DFT results

TiPd$_{2}$Hg (Fm-3m, No. 225)
functional: PET-OMAD-S (machine-learned potential)
elastic constant C11: 144.7 GPa
elastic constant C12: 171.6 GPa
elastic constant C44: 59.74 GPa

Cd$_{2}$AgIn (F-43m, No. 216)
functional: PBEsol
remark: doubtful: the cell is unstable against strain in DFT
elastic constant C11: 40.98 GPa
elastic constant C12: 71.33 GPa
elastic constant C44: -2.86 GPa

LiNbBr$_{3}$ (P6$_{3}$/mmc, No. 194)
functional: r2SCAN
elastic constant C11: 35.24 GPa
elastic constant C12: 30.80 GPa
elastic constant C13: 10.43 GPa
elastic constant C33: 48.09 GPa
elastic constant C44: -1.48 GPa

ZnSnO$_{2}$ (P4mm, No. 99)
functional: PBE+D3(BJ)
remark: doubtful: the cell is unstable against strain in DFT
elastic constant C11: 90.69 GPa
elastic constant C12: 83.88 GPa
elastic constant C13: 9.61 GPa
elastic constant C33: 20.40 GPa
elastic constant C44: -5.14 GPa